Simulation summary

Compound  Symmetry  Method  Result
Ti₂WMoO₈  Cm, No. 8  PET-MAD-S 1.6 (machine-learned potential)  bulk modulus 170 GPa
Sn₃NiSr₂O₉  Fmm2, No. 42  PBE+U  largest spin moment on one atom 1.790 μB